Computed values

Task: estimate the r2SCAN meta-GGA result for UCaBa$_{2}$O$_{6}$ (P2$_{1}$/c, monoclinic).
Answer: magnetization M 0.00 μB per atom

Q: What does r2SCAN meta-GGA give for Pd$_{3}$Ca (Pm$\bar{3}$m, cubic)?
A: The magnetization M is 0.00 μB per atom.